Calculated properties

Crystal & Space group & Functional & E_form [eV/atom] & experiment \\
\hline
TiZrN2 & R-3m, No. 166 & r²SCAN & -1.9 & - \\
CrNa3Cl6 & P-31c, No. 163 & r²SCAN+U & -1.8 & formation enthalpy -1.803 eV/atom \\
Nb3CuO8 & P21/c, No. 14 & r²SCAN & -2.6 & - \\
CdBaPF & P4/nmm, No. 129 & r²SCAN & -2.0 & - \\
GaAg2BO4 & I-4, No. 82 & r²SCAN & -1.5 & - \\